Computed values

compound, space group, system, functional, result
Nb7S12F, No. 8, (001) surface plane, r²SCAN+rVV10, surface energy 0.10 J/m2
Al4Zn7Cu6Se16, No. 217, (321) surface plane, r2SCAN, surface energy 0.58 J/m2
Co21Cu6Al25Ge2, Pmmm, -, r2SCAN, volume 11.8 Å³/atom
FePd5, Cmmm, (100) surface, r2SCAN, surface energy 1.80 J/m2